Computed values

* indium vacancy near the interface between Al₂O₃ and As-terminated In₀.₅Ga₀.₅As(001), d = 8.4 Å from interface 2 into In₀.₅Ga₀.₅As, bottom As-terminated (001) face of In₀.₅Ga₀.₅As facing Al₂O₃, 4-fold As coordination: TASK (remark: one site in one model; a metastable level in HSE06; the defect moves or rebonds away from this site; not converged with the cell's size; a broken-symmetry spin state; the same calculation in HSE06 missed its lab check) ε(+1/-1) − E_VBM, In₀.₅Ga₀.₅As 0.18 eV